Computed values

BeGeO3 (#167), (01-12) surface plane; r2SCAN; surface formation energy 1.2 J m⁻²
Pd2ZrY (#38), (110) surface plane; r2SCAN; surface formation energy 1.3 J m⁻²